First-principles data

Calculations on bulk diffusion of Ti in Rh with RPBE (remark: the same calculation in r2SCAN missed its lab check) yield a migration energy of the Ti–vacancy pair on Rh sites of 1.84 eV.